Calculated properties

| formula | space group | system | functional | remark | result |
|---|---|---|---|---|---|
| rhombohedral Ag3BiSe3 | R3c | - | r2SCAN+D4 | - | calculated band gap E_g 0.73 eV |
| cubic CsLiSn2 | Fd-3m | - | DFT-r2SCAN | - | mass density 4.07 g/cm3; E_coh per atom 2.54 eV atom⁻¹ |
| tetragonal U2ONS2 | P-4m2 | compare: mixture | LDA against the same mixture | - | LDA energy relative to the mixture of competing phases 9 meV per atom |
| orthorhombic Lu5IrPb2 | Ima2 | - | DFT-r2SCAN | - | mean atomic volume 25.7 Å³ per atom |
| hexagonal Lu3RhAl5 | P-62m | - | DFT-r2SCAN | - | magnetization M 0.00 μB/atom |
| CsKP4O11 | C2 | - | DFT-r2SCAN | - | mass density 2.34 g/cm3; E_coh per atom 4.99 eV atom⁻¹ |
| tetragonal Ca2SiP4 | I-42d | - | G0W0 from r2SCAN | - | lowest direct QP gap from one-shot GW starting from r2SCAN 1.55 eV; difference between the direct and fundamental band gaps (G0W0 from r2SCAN) 0.00 eV |
| monoclinic Si2B2O7 | C2 | - | AFQMC on cohesion (with the RPA's size correction) | - | AFQMC cohesive energy 6.53 eV atom⁻¹; relative correlation contribution to the cohesive energy 28 % |
| LiMn2ScO6 | R3 | - | r2SCAN+U | - | mean atomic volume 9.9 Å³ per atom |
| monoclinic BeW2F8 | C2 | - | r2SCAN+U | - | mass density 5.25 g/cm3; formation energy with respect to competing phases 89 meV per atom |
| CsAu | F-43m | - | DFT-PBE | - | magnetization M 0.00 μB/atom |
| monoclinic LiNd2RuO6 | P2_1/c | - | DFT-r2SCAN | 4f moments left out | highest magnetic moment on any atom 1.56 μ_B; magnetisation μ_0M 0.00 T; energy of the lowest non-ferromagnetic order relative to the ferromagnetic state -16 meV per magnetic atom |
| orthorhombic Eu2(CO3)F2 | Fmm2 | - | DFT-r2SCAN | - | formation energy per atom -2.98 eV atom⁻¹ |
| hexagonal U3HfSb5 | P6_3/mcm | - | DFT-r2SCAN | - | magnetization M 0.90 μB/atom |
| trigonal Ti2VGeB4 | P3m1 | - | DFT-r2SCAN | - | formation energy per atom -0.88 eV atom⁻¹ |
| monoclinic BiAuS2 | C2/c | - | r2SCAN+rVV10 | - | calculated direct gap E_g^dir 0.59 eV |